{"formula": "AlGaScN3", "sg": "P3m1, #156", "case": "-0.5% axial strain in the [1-100] direction", "xc": "WC", "calculated smallest direct gap [eV]": 1.891}
{"formula": "ordered Ga0.875Al0.125", "sg": "P-6m2, #187", "xc": "PET-MAD-S 1.6 (machine-learned potential)", "wavenumber of the lowest-lying optical phonon at the Brillouin zone centre (negative if imaginary) [cm-1]": 21.63}
{"formula": "InGeSbS", "sg": "P3m1", "xc": "r2SCAN+D3(BJ)", "remark": "without LO-TO splitting", "highest Γ-point phonon frequency [cm-1]": 270}
{"formula": "InAl4Sb3As2", "sg": "R3m", "xc": "HSE06", "average volume per atom [Å³/atom]": 28}
{"formula": "ordered InP0.5As0.5", "sg": "R3m, #160", "xc": "LAK", "calculated smallest direct gap [eV]": 0.919}
{"formula": "AlNaAsH", "sg": "P6_3mc, #186", "case": "+2% axial strain in the [11-20] direction", "xc": "G0W0+BSE", "index of refraction at 589 nm (excitons included)": 2.820}
{"formula": "Ni3Ir2Co4", "sg": "C2/m, #12", "xc": "PBEsol+SOC", "remark": "doubtful: it includes the strain energy of another functional's geometry", "mixing enthalpy with respect to P-3m1 Ir2Ni and P-3m1 Co2Ni [meV per atom]": 24.82}
{"formula": "Cu4PtRuMg2", "sg": "I4/mmm, #139", "xc": "PBEsol", "average volume per atom [Å³/atom]": 13}
{"formula": "Cs2GeF2Cl4", "sg": "I4/mmm, #139", "xc": "SevenNet-l3i5 (machine-learned potential)", "wavenumber of the lowest-lying optical phonon at the Brillouin zone centre (negative if imaginary) [cm-1]": -27.29}
{"formula": "PbGe5Si2", "sg": "Pmm2, #25", "xc": "HSE06", "average volume per atom [Å³/atom]": 24}
{"formula": "Al5CuTi", "sg": "P4/mmm, #123", "xc": "EAM (force field)", "remark": "doubtful: it relaxed to a cell whose proportions differ from the given one's by over 8%", "wavenumber of the lowest-lying optical phonon at the Brillouin zone centre (negative if imaginary) [cm-1]": 93.18}
{"formula": "ordered CuIn0.5Al0.5O2", "sg": "C2/m, #12", "xc": "LDA", "remark": "doubtful: it includes the strain energy of another functional's geometry", "ΔH_f [eV per atom]": -1.8}